DFT results

At the RPBE level, a Ge2O≡Si• center near the interface of HfO2/SiO2 with Si0.75Ge0.25(001) coherently strained to Si (0.4 Å into the Si0.75Ge0.25 from interface 4, the lower (001) face of Si0.75Ge0.25 against SiO2, total charge 0, reaction: Si• + HF → Si-F + H) (remark: one path at one site in one model; the released atom ends up bonded, not free; an end point may not be fully relaxed; not checked against measurements) shows an energy of the final state relative to the neutral dangling bond alone and HF in the gas of -1.33 eV.
According to r2SCAN+rVV10, a •Ge≡Si3 dangling-bond center close to the SiO2/relaxed Si0.75Ge0.25(001) interface (0.5 Å into the Si0.75Ge0.25 from interface 2, total charge 0, reaction: Ge• + HF → Ge-F + H) (remark: one path at one site in one model; the released atom ends up bonded, not free; the products have a lower arrangement; not checked against measurements) has an energy of the final state relative to the neutral dangling bond alone and HF in the gas of -0.32 eV.